Calculated properties

Zn at the Σ5 (210)[001] symmetric tilt grain boundary in bcc W, substituting on the most compressed W site, one solute atom per 0.90 nm²
functional: r2SCAN
remark: this method missed its lab check
E_seg relative to a substitutional site in bulk W (negative if bound): -0.68 eV